Simulation summary

At the hybrid DFT (HSE06) level, the (100) surface of LaAuGaAl2 (Imm2) (8.6 Å film) shows a density of states within about 0.2 eV of the Fermi level of 0.437 states/eV per atom.
According to hybrid DFT (HSE06), the (010) surface of HgZn2SSe2 (Cm) (8.0 Å film) has a mean distance to the nearest neighbour of 2.381 Å, a distance between the film's outermost nuclei of 6.668 Å and a shortest distance between two atoms of 2.271 Å.
At the DD-RSH-CAM level, a mercury-on-indium substitution (4-fold site) in monoclinic ordered In$_{1.5}$Al$_{0.5}$Se$_3$ (#8) (1-in-12 replacement) (remark: doubtful) shows a net spin moment of the cell of 1 μB.
At the DFT (r2SCAN) level, LiSrP (Pnma) shows a volume of 21.8 Å³/atom.
At the DFT (r2SCAN) level, tetragonal Ti$_5$MoZn$_4$ (#123) shows a lattice constant a of 3.175 Å, a lattice constant c of 15.31 Å, a density of 6.420 g/cm³, a mean distance to the nearest neighbour of 2.707 Å and a shortest distance between two atoms of 2.682 Å.
According to DFT (LDA), the (11-20) surface of SrAuAs (P63/mmc) (6.7 Å film) (remark: doubtful: it includes the strain energy of another functional's geometry) has a surface energy of 1.09 J/m2.
At the hybrid DFT (HSE06) level, the trigonal RbLiSnCl$_6$(11$\bar{2}$0) surface (#149) (6.5 Å thick) shows an electron affinity of 3.98 eV.
According to DFT (r2SCAN), Sc2InGaN4 (Pmmm) has a lattice constant a of 3.142 Å, a lattice constant b of 4.528 Å and a lattice constant c of 6.327 Å.
At the HSE12s level, the orthorhombic Bi$_2$Se$_2$Te(100) surface (#71) (12.7 Å thick) shows an ionization energy of 5.60 eV.
At the PET-OMAD-S (machine-learned potential) level, tetragonal Ga$_2$SiTe (#122) shows a shear modulus (Hill average) of 26.63 GPa, a Young's modulus (Hill average) of 68.14 GPa, an elastic constant C11 of 75.44 GPa, an elastic constant C12 of 38.91 GPa, an elastic constant C13 of 39.29 GPa and an elastic constant C33 of 76.97 GPa.
At the hybrid DFT (HSE06) level, a neutral gallium vacancy defect (site 3 of 3) in tetragonal Ca$_2$Pt$_3$InGa$_4$ (#115) (pure-element reservoirs, 30-atom supercell) (remark: doubtful: it includes the strain energy of another functional's geometry) shows a defect formation energy of 0.53 eV.
At the PET-OMAD-S (machine-learned potential) level, the tetragonal BaScZn$_2$(110) surface (#123) (5.0 Å thick) shows a surface energy of 0.60 J/m2.
At the GAM level, an antimony-on-sulfur substitution (next to 1 Nb and 2 Ta) in orthorhombic TaNb$_2$WS$_8$ (#25) (1-in-16 replacement) shows a density of states within about 0.4 eV of the Fermi level of 0.510 states/eV per atom.
According to DFT (r2SCAN), Ge substituting for Ti in rock-salt TiC (Fm-3m) (1 in 16) has a substitution energy of 6.24 eV.
According to PET-OMat-S (machine-learned potential), MgAu2Ga (P63/mmc) has an energy of formation of -0.43 eV/atom.
According to DFT (r2SCAN), the (10-10) surface of Ca2Pd6Ge3 (P-62m) (12.6 Å film) has a work function of 3.64 eV.